Calculated properties

net deposition reaction WCl5 (g) + 5⁄2 SiH4 (g) -> W (s) + 5⁄2 SiCl2 (g) + 5 H2 (g) by RPBE//rev-vdW-DF2 (remark: this method missed its lab check, putting depositions too far uphill) => ΔEel for the reaction 0.33 eV, Gibbs free energy change at 200 °C for gaseous reactants and products each at 1 bar -2.37 eV, Gibbs free energy change at 300 °C for gaseous reactants and products each at 1 bar -2.88 eV, Gibbs free energy change at 400 °C for gaseous reactants and products each at 1 bar -3.39 eV